Calculated properties

crystal, symmetry, case, functional, computed E_gap [eV], experiment
Ni3ZnO7, R-3, "+2% biaxial strain in (0001), no Poisson relaxation", DFT-HSE06, 2.49, -
C15 UAl2, -, "ε = +3% along [001], all other strain components zero", HISS, 0.00, "unstrained UAl2 (Fd-3m): band gap 0 eV (a metal, no gap)"
Sn2Si4C3Ge3, Pmm2, -1% biaxial strain in the (010) plane, DFT-HSE06, 0.00, -
Sc3AuGa3Ge2, P-62m, lattice fixed to that of Sc3NiGa3Ge2, DFT-r2SCAN, 0.00, -
Pt5Cu, P4/mmm, -, DFT-HSE06, 0.00, -
MgCdSe2, P3m1, -, DFT-r2SCAN, 1.90, -
Fe14AlGe, Cmmm, -, HSE12, 0.00, -
Au5Cu3, I4mm, -, DFT-PBEsol, 0.00, -